Calculated properties

r2SCAN+rVV10 run on α-cristobalite SiO2(101) with 4.9 single silanols per nm², reaction O-HfCl3* + MeOH → O-HfCl2(OMe)* + HCl (co-reactant's ligand exchange; following O-H* + HfCl4 → O-HfCl3* + HCl; the grafted Hf is bonded to one O and one OH of the surface), 1.63 nm² cell finished: Bader charge of the reacting Hf atom at the transition state = 2.61 e, Bader charge of the reacting Cl atom at the transition state = -0.66 e, Bader charge of the reacting O atom at the transition state = -1.21 e, Bader charge of the reacting H atom at the transition state = 0.56 e
r2SCAN+rVV10 run on bare monoclinic HfO2(001), etch step CF3I(g) → CF3 (on 1 O) + I (on 2 Hf) (CF3I breaking its C-I bond), 1.06 nm² cell (remark: the surface is metastable, as it has a lower form) finished: Bader charge of the reacting Hf atom at the transition state = 2.66 e, Bader charge of the reacting O atom at the transition state = -1.15 e, Bader charge of the reacting C atom at the transition state = 1.91 e, Bader charge of the reacting I atom at the transition state = -0.17 e